Computed values

Within r2SCAN, ZrTi2Sn (P42/mmc) is found to have a largest atom-resolved magnetic moment of 0.94 Bohr magnetons, a μ_0M_s of 0.00 T, a magnitude of the spin polarisation of the Fermi-level density of states of 0.0 % and a lowest energy among non-FM spin configurations, referenced to FM of -20 meV per magnetic atom. CeLu2Si2C (P4/mmm) was studied in r2SCAN, where its largest atom-resolved magnetic moment equals 0.91 Bohr magnetons, its μ_0M_s equals 0.00 T, its magnitude of the spin polarisation of the Fermi-level density of states equals 0.0 % and its lowest energy among non-FM spin configurations, referenced to FM equals -8 meV per magnetic atom.